Calculated properties

crystal & symmetry & system & method & remark & result \\
\hline
bare β-Si3N4(0001) & - & Si atom (in Cl2Si; bonded to 2 Cl, and to 3 N of the surface) of the adsorbed product of the step SiCl3* → SiCl2* + Cl* (earlier: Si2Cl6 dissociates at its bond to SiCl3; SiCl3 = trichlorosilyl), coverage 0.67 per nm² & HSE06 ΔSCF on r2SCAN+rVV10 geometries & its lab check passed, but had no case like this; the surface is metastable, as it has a lower form; the product may have lower forms & E$_{B}$(Si 2p3/2) (adsorbate-free surface E$_{vac}$ = 0, calibrated to one experimental line) 109.19 eV; Si 2p3/2 CLS relative to the substrate component 2.38 eV \\
deposition of solid Mo from one MoF$_{6}$(g) and 3/2 Si$_{2}$H$_{6}$(g), releasing 3 SiF$_{2}$(g) and 9/2 H$_{2}$(g) & - & - & RPBE//rev-vdW-DF2 & this method missed its lab check, putting depositions too far uphill & reaction energy without zero-point or thermal corrections -1.70 eV; thermodynamic driving force as ΔG of reaction at 200 °C, each gas at 1 bar -5.18 eV; thermodynamic driving force as ΔG of reaction at 300 °C, each gas at 1 bar -5.84 eV; thermodynamic driving force as ΔG of reaction at 400 °C, each gas at 1 bar -6.50 eV \\
tetragonal SrTiO3 & I4/mcm & Pt on Ti's site, net spin 1 μB at charge +1 and 0 μB at charge 0 & DD-r2SCAN & depends on the cell's size; may include a distortion of the host itself; such values missed their lab check & PL FWHM (0 K, electron capture, initial charge +1) 0.55 eV \\
rutile TiO$_{2}$ supercell (16 formula units) with 1 W substituting for Ti and 2 N for O & - & lowest-energy arrangement found, fully relaxed cell, Fmm2 & r2SCAN+rVV10 & not checked against measurements & mean Ti–X distance (X = bonded atom) 1.957 Å; shortest nearest-neighbour bond length at Ti sites 1.883 Å; Ti effective coordination number 5.9; Δr$_{max}$(Ti) from the ideal site 0.09 Å; mean W–X distance (X = bonded atom) 1.912 Å; shortest nearest-neighbour bond length at W sites 1.804 Å \\
amorphous In-Ga-Zn oxide (In:Ga:Zn = 1:1:4) & - & O atom (bonded to 4 Zn; 3.52 Å from the defect) at an O vacancy with one H 2.9 Å away (charge -1; as H on metal; the missing O was bonded to 4 Zn; the metals nearest to the vacant site are Zn at 1.1 Å, Zn at 1.6 Å, Zn at 2.2 Å, Zn at 3.2 Å and Zn at 3.3 Å) & DFT-r2SCAN & not checked against measurements; a learned potential made the glass; metals trap two of the electrons, and in HSE06 such forms are almost never as stable as charge +1; includes a lasting rearrangement of the glass; without the cell's charged background, about 0.2 eV higher per unit of positive charge; with the core hole its sign may differ & O 1s XPS binding energy shift (initial-state approximation) referenced to the mean of all O sites in the defect-free film -0.22 eV; change in the atom's initial-state O 1s binding energy on introducing the defect -0.14 eV \\
cubic diamond (carbon) & - & native carbon interstitial, charge -2, Cs symmetry, local vibrational mode: the highest of 3 found about its light atoms, mainly a stretch of C-C & DFT-r2SCAN & the structure may be metastable in r2SCAN & harmonic isotope shift ν(¹³C) − ν(¹²C) for substitution of the defect C atom -18.6 cm-1; Δω$_{harm}$ (¹²C→¹³C, one C at 1.33 Å from defect C) -45.3 cm-1 \\
monoclinic ZrO2 & P21/c & C on O's site next to Y on Zr's site, charge 0, spin 1/2, on the O site with 3 Zr at a mean 2.09 Å, about C1 symmetry, nucleus: Y with 6 O at 2.17 to 2.36 Å and 1 C at 2.87 Å, part of the defect, 2.87 Å from the atom with the most spin & r2SCAN on HSE06 geometries & - & spin density integrated over the atom's Voronoi cell 0.001 electrons \\
boron nitride & F$\bar{4}$3m & B-site V at a perfect (undissociated) screw dislocation, Burgers vector 1/2⟨110⟩, line along ⟨110⟩, lowest-energy core found, one defect per 10.2 Å of dislocation line & DFT-r2SCAN & this method missed its lab check in Si & defect–dislocation binding energy for q = 0, positive for attraction 2.03 eV; defect–dislocation binding energy for q = +1, positive for attraction 2.28 eV; defect–dislocation binding energy for q = -1, positive for attraction 3.65 eV \\
Ga$_{2}$O$_{3}$ in the amorphous state & - & Ga atom (bonded to 4 O; 3.25 Å from the defect) at interstitial H (charge +1; as a hydroxyl; nearest metals Ga at 2.4 Å, Ga at 2.7 Å, Ga at 3.1 Å, Ga at 3.3 Å and Ga at 3.3 Å) & DFT-r2SCAN & not checked against measurements; a learned potential made the glass; without the cell's charged background, about 0.2 eV higher per unit of positive charge; with the core hole its sign may differ & Ga 1s XPS binding energy shift (initial-state approximation) referenced to the mean of all Ga sites in the defect-free film -0.10 eV; change in the atom's initial-state Ga 1s binding energy on introducing the defect 0.13 eV \\
molecular O$_{2}$ trapped interstitially in an amorphous In/Ga/Zn oxide, In:Ga:Zn = 2:1:2 & - & - & DD-PBE0 & a learned potential made the glass; not checked against measurements, and a related check on crystals missed & site-to-site standard deviation of the 0/-2 thermodynamic transition level (sites beside voids) 0.25 eV; site-to-site standard deviation of the -1/-2 thermodynamic transition level (sites beside voids) 0.38 eV \\
diamond cubic silicon & - & bismuth–gold complex (Bi$_{Si}$–Au$_{Si}$), charge +1, spin 3/2, about C3v symmetry, nucleus: Si with 4 Si at 2.34 to 2.36 Å, 6.4 Å from the atom with the most spin, mean of 3 alike & DFT-HSE06 & the ground state is unsure; the isotropic part lacks core polarization & A$_{iso}$(²⁹Si) -2.02 MHz; ²⁹Si anisotropic hyperfine parameter b (with A∥ = a + 2b) -1.29 MHz \\
wurtzite gallium nitride & P6$_{3}$mc & rhodium in an interstitial position, charge 0, spin 1/2, about C1 symmetry, nucleus: Ga with 4 N at 1.85 to 1.95 Å, 3.52 Å from the atom with the most spin & DD-PBE0 on HSE06 geometries & - & ⁶⁹Ga quadrupolar coupling constant C$_{Q}$ -16.5 MHz; spin density integrated over the atom's Voronoi cell 0.012 electrons \\
gaseous Co(OAc)2 & - & name: bis(acetato)cobalt & G0W0@ωB97X-D3(BJ)//ωB97X-D3(BJ) & not checked against measurements & electron binding energy of occupied level 13, numbered downward from the highest with degenerate levels taken together 14.3 eV; electron binding energy of occupied level 14, numbered downward from the highest with degenerate levels taken together 14.5 eV; electron binding energy of occupied level 15, numbered downward from the highest with degenerate levels taken together 14.6 eV; electron binding energy of occupied level 16, numbered downward from the highest with degenerate levels taken together 14.7 eV; electron binding energy of occupied level 17, numbered downward from the highest with degenerate levels taken together 14.7 eV; electron binding energy of occupied level 18, numbered downward from the highest with degenerate levels taken together 16.2 eV \\
fluorinated ($\bar{1}$11) surface of monoclinic HfO$_{2}$ with 18.3 F atoms per nm² & - & reaction Hf(py)2* + 4 F* → Hf vacancy + HfF4(py)2(g) (py = pyridine) at a top Hf atom (originally bonded to 6 F; already out on the surface, 6.3 Å from its lattice site), 1.31 nm² supercell with the surface rebuilt & HSE06-D3(BJ)//r2SCAN+rVV10 & not checked against measurements; crowded by its periodic images; the surface has many rebuilt forms, and lower ones may exist; the surface is metastable, as it has a lower form & etch product desorption energy 3.94 eV \\
additional indium atom in the amorphous Zr$_{2}$Al$_{2}$O$_{7}$ matrix & - & averaged over the lowest-energy site in each cell & HSE06 on r2SCAN geometries & not checked against measurements; a learned potential made the glass & (+3/+1) transition level above the valence band 3.35 eV \\
α-cristobalite SiO$_{2}$(101) slab bearing 4.9 single silanols (≡Si-OH) per square nanometer of surface & - & gain peak (mostly the Si-O stretch of O bonded to Al and Si) in the infrared difference spectrum (after less before, reacting groups only, field normal to the surface, 20 cm-1 line width) of the step O-SiMe3* + Al2Me6 → O-Al2Me5* + SiMe4 (earlier: SiMe3(NMe2) binds at O-H and loses NMe2 as HNMe2), supercell cross-section 1.6 nm² & r2SCAN+rVV10 & not checked against measurements; the product may have lower forms & integrated absorption intensity A gained per cell, as for one IR line of equal height 260 km/mol \\